Calculated properties

When an In atom (with a share of the trapped electrons; neighbours O at 2.08, 2.19 and 2.24 Å; nearest metal Zn at 2.59 Å; 1.79 Å from the defect) at an O vacancy (charge 0; the missing O was bonded to 2 In and 1 Zn; nearest metals In at 1.8 Å, Zn at 2.2 Å, In at 2.5 Å, Ga at 3.3 Å and In at 3.6 Å) in low-density amorphous structure of InGaZnO4 at 4.75 grams per cubic centimetre is calculated with HSE06 ΔSCF on r2SCAN geometries (remark: not checked against measurements; a learned potential made the glass; includes a lasting rearrangement of the glass), the In 3d core-level binding energy shift relative to the In average in the defect-free film is -0.16 eV.